Calculated properties

rev-vdW-DF2 gives SiBrI adsorbed on the Si-terminated (10-11) surface of hexagonal MoSi2 (remark: the surface itself rearranges; some starts fell apart, so it may be short-lived) a nearest-neighbor distance from adsorbate Si to surface Si of 2.38 Å, a smallest bond length between Si of the adsorbate and Mo of the surface of 2.49 Å, a smallest bond length between I of the adsorbate and Si of the surface of 2.79 Å, a length of the Br–Si bond in the adsorbed state of 2.26 Å and a length of the Si–I bond in the adsorbed state of 2.70 Å.
rev-vdW-DF2 gives SiCl2CH3/C49-TiSi2(021) (Si-terminated, a < c < b) a nearest-neighbor distance from adsorbate Si to surface Si of 2.35 Å, a length of the C–H bond in the adsorbed state of 1.10 Å, a length of the C–Si bond in the adsorbed state of 1.86 Å and a longest intra-adsorbate Si-Cl bond length of 2.10 Å.